Calculated properties

When ordered Ba<sub>0.5</sub>Sr<sub>0.5</sub>(010) surface [Cmmm] (10.1 Å film) is calculated with PBEsol, the density of states N(E) averaged over approximately E<sub>F</sub> ± 0.2 eV is 1.195 states/eV per atom. When Lu2AlGaO6 [R3] is calculated with PBEsol, the average ε<sub>∞</sub> is 4.106. When a sheet of 1T-VTe2 [P-3m1] (2 layers) is calculated with PBE+D3(BJ), the total magnetic moment per atom is 0.23 μB/atom. When a neutral vacancy on the oxygen sublattice in LiCrO<sub>2</sub> [C2/m] (32-atom cell) is calculated with WC, the net spin magnetic moment per cell is 0.000 μ_B and the maximum spin magnetic moment on a single atom is 2.907 μ_B.